First-principles data

With r2SCAN, we obtain for orthorhombic La2Mg4CoPt (Amm2, no. 38) a D(E_F) of 0.52 per eV per atom. Calculations on Ba2InSnS5 (Cmc21) with r2SCAN+rVV10 yield a D(E_F) of 0.11 per eV per atom. With r2SCAN, we obtain for tetragonal MgCu6Si2 (P4/mmm, no. 123) a D(E_F) of 0.29 per eV per atom. Calculations on monoclinic Co8Ni3 (C2/m, no. 12) with r2SCAN yield a D(E_F) of 0.75 per eV per atom. Calculations on ZrCo3As2 (C2/m) with r2SCAN yield a D(E_F) of 0.38 per eV per atom. With r2SCAN, we obtain for hexagonal Sc4GeC2Sb (P-6m2, no. 187) a D(E_F) of 0.30 per eV per atom. Calculations on monoclinic La3Rh4Ga4 (C2/m, no. 12) with r2SCAN yield a D(E_F) of 0.65 per eV per atom. With r2SCAN, we obtain for triclinic CrSi4P4 (P1, no. 1) a D(E_F) of 0.21 per eV per atom.